1. AgCuCdSiTe<sub>4</sub> (space group No. 82): QSGW with the vertex least direct gap by QSGW with the vertex 1.30 eV